{"compound": "In2AlN3", "space_group": "P-3m1", "system": "at 2 GPa", "method": "DFT (PBE)", "lattice constant a [Å]": 3.167, "lattice constant c [Å]": 7.850, "density [g/cm³]": 7.271, "mean distance to the nearest neighbour [Å]": 2.214, "shortest distance from Al to its first shell of neighbours [Å]": 2.133, "longest distance from Al to its first shell of neighbours [Å]": 2.133}
{"compound": "PbGeP2", "space_group": "P3m1", "system": "-1.2% biaxial strain in the (0001) plane", "method": "r²SCAN+D3(BJ)", "lattice constant a [Å]": 3.755, "lattice constant c [Å]": 8.719, "density [g/cm³]": 5.331, "mean distance to the nearest neighbour [Å]": 2.396, "shortest distance from P to its first shell of neighbours [Å]": 2.288, "longest distance from P to its first shell of neighbours [Å]": 2.387}